## a-Ga-Zn-O (cation ratio Ga:Zn = 1:1), 36 Zn atoms, melt-quench model no. 4, without defects
r2SCAN meta-GGA results
remark: not checked against measurements; a learned potential made the glass
standard deviation over atoms of the initial-state Zn 1s shift: 0.34 eV
lowest initial-state Zn 1s binding-energy shift (relative to their mean): -0.63 eV
highest initial-state Zn 1s binding-energy shift (relative to their mean): 1.06 eV

## amorphous In-Ga-Zn oxide (In:Ga:Zn = 2:3:1), 12 Zn atoms, defect-free, quenched sample 6
r2SCAN meta-GGA results
remark: not checked against measurements; a learned potential made the glass
standard deviation over atoms of the initial-state Zn 1s shift: 0.27 eV
lowest initial-state Zn 1s binding-energy shift (relative to their mean): -0.54 eV
highest initial-state Zn 1s binding-energy shift (relative to their mean): 0.43 eV